{"formula": "low-density a-InGaZnO4 model with ρ = 4.75 g·cm⁻³", "case": "11 O atoms (those within 4 Å of the defect) at an O vacancy holding one H (charge +1; as H on metal; the missing O was bonded to 1 In, 2 Ga and 1 Zn; nearest metals Ga at 1.9 Å, Ga at 2.2 Å, In at 2.3 Å, Zn at 2.5 Å and Ga at 3.0 Å)", "xc": "DFT (r2SCAN)", "remark": "not checked against measurements; a learned potential made the glass; without the cell's charged background, about 0.2 eV higher per unit of positive charge", "mean initial-state O 1s binding-energy shift (relative to the same atoms without the defect) [eV]": 0.13}